First-principles data

HfAuIn in P-6m2, Ni substituting for Au, 1 in 12
functional: r²SCAN
remark: doubtful: the cells may differ in a second way, such as a distortion that only some of them made, so their differences needn't come from the stated change
lattice constant a: 4.638 Å
lattice constant c: 3.203 Å
change in volume per atom: -0.244 %

Mg2AgO6I in R3, No. 146, neutral silver vacancy defect, 40-atom cell
functional: PBEsol
net spin moment of the cell: 1 μB
largest spin moment on one atom: 0.152 μB

NbW3Se5Te3 in P3m1, No. 156, neutral selenium vacancy defect (site 1 of 5), 36-atom cell, from the pure elements
functional: HSE06
remark: doubtful: it includes the strain energy of another functional's geometry
formation energy: 3.5 eV

PtPd3 in I4/mmm, (100) surface, 7.8 Å film
functional: r2SCAN+SOC
surface energy: 1.8 J/m²

TaNb5P6 in C2, neutral P vacancy (site 2 of 4), 36-atom cell
functional: PBEsol
theoretical gap between filled and empty levels: 0.000 eV

Zr2TaSe5Te in P1, neutral Ta interstitial, 36-atom cell
functional: r2SCAN+rVV10
density of states within about 0.4 eV of the Fermi level: 0.408 states/eV per atom

Zr3N2 in R-3c, No. 167, neutral zirconium vacancy defect, 30-atom cell, N-rich
functional: PBEsol
formation energy: 1.7 eV

In5S8 in I-4m2, No. 119, substitutional cadmium on the indium site (4-fold site), 1 in 10
functional: PBEsol
substitution energy: 1.0 eV

CaPd4Ga6 in P-6m2, Au substituting for Pd (9-fold site), 1 in 12
functional: r2SCAN-L
density of states within about 0.4 eV of the Fermi level: 0.346 states/eV per atom

HfPdZn2 in F-43m, No. 216, neutral zinc vacancy defect (next to 4 Hf and 4 Zn), 32-atom cell
functional: MGGAC
density of states within about 0.4 eV of the Fermi level: 0.457 states/eV per atom

LaNi3Zn2, (110) thin film, about 12 Å thick (on the ordered crystal's own axes), with Pt for the outermost Ni
functional: HSE06
theoretical band gap: 0.0 eV

TiTaCN in R3m, (11-20) surface, 4.6 Å film
functional: r²SCAN
surface energy: 3.3 J/m²

Bi3Te2Se2 (001) surface in C2/m, No. 12, 14.8 Å film
functional: HSE06
density of states within about 0.2 eV of the Fermi level: 0.323 states/eV per atom

Hf4C2SiGe (11-20) surface in P-6m2, No. 187, 4.9 Å film
functional: PBEsol
surface energy: 2.5 J/m²

Mg4Pd3In in P4/mmm, neutral In-on-Pd antisite (site 1 of 3), 32-atom cell
functional: HSE06
density of states within about 0.4 eV of the Fermi level: 0.269 states/eV per atom

CsKNaP in P-3m1
functional: PET-OMat-S (machine-learned potential)
remark: doubtful: it relaxed to a cell whose proportions differ from the given one's by over 8%
lowest optical phonon at the zone centre (negative if imaginary): 28.34 cm⁻¹